Simulation summary

Zn4Mg3O7 (Imm2), point defect Ca_Mg (site 2 of 2), on 1 of 6 sublattice sites / SevenNet-l3i5 (machine-learned potential) / substitution energy -0.09 eV
Sr2Pt3NiAl4 (C222), K substituting for Sr, 1 in 6 / SevenNet-l3i5 (machine-learned potential) / substitution energy 1.63 eV